Computed values

We ran r²SCAN+rVV10 on Cd₃TeSe₂ in Fdd2, orthorhombic (T/K = 300) and found that its 50% quantile of the κL-weighted phonon frequency distribution for a 100 nm grain size is 29 cm-1 and its 90% quantile of the κL-weighted phonon frequency distribution for a 100 nm grain size is 88 cm-1.